Q: What does ωB97X-D3(BJ) give for the MoOF₄ + Si(OH)(OSiH₃)₃ → MoO(OH)F₃ + SiF(OSiH₃)₃ transition state (gas phase) (singlet path; second reactant: a molecular model of a lone silanol; surface modeled: silica)?
A: The breaking molybdenum–fluorine bond distance is 2.21 Å, the Mayer bond order of the breaking Mo–F bond is 0.27, the breaking silicon–oxygen bond distance is 1.89 Å, the Mayer bond order of the breaking Si–O bond is 0.62, the r_Mo–O (forming bond) is 1.99 Å and the MBO of the forming Mo–O bond is 0.60.

Task: estimate the ωB97X-D3(BJ) result for the reaction MoO₂F₂(g) + Si₂H₆(g) → MoO₂(SiH₃)F(g) + SiH₃F(g).
Answer: distance between the Mo and F atoms of the reacting bond in the first reactant 1.84 Å, MBO of the reacting Mo–F bond in reactant 1 0.82, Mo Hirshfeld charge (first reactant) 1.10 e, interatomic distance of the second reactant's Si–Si bond involved in the reaction 2.33 Å, Mayer bond order of the reacting Si–Si bond in the second reactant 0.95 and Hirshfeld stockholder charge on the Si atom where the second reactant reacts 0.2 e

Q: What does PBE0-D3(BJ) give for gaseous MoF(OH)4?
A: The d_Mo-F (central atom-ligand bond) is 1.947 Å, the d_min(Mo-O), central atom to ligand is 1.857 Å, the r_max(Mo–O), central atom to ligand is 1.872 Å, the partial charge on the central Mo from IAO population analysis is 1.90 e and the net Bader charge on the Mo center is 2.68 e.

Q: What does ωB97X-D3(BJ) give for the reactant complex of the gas-phase insertion MoF5 + SiCl2 → Mo(SiCl2F)F4 (doublet)?
A: The r_Mo–F (bond cleaved in the reaction) is 2.14 Å, the MBO of the Mo–F bond that breaks in the reaction is 0.31, the Mo–Si distance (bond formed in the reaction) is 3.28 Å, the Mayer bond order for the molybdenum–silicon bond established in the course of the reaction is 0.04, the Si–F distance (bond formed in the reaction) is 1.78 Å and the Mayer bond order for the silicon–fluorine bond established in the course of the reaction is 0.65.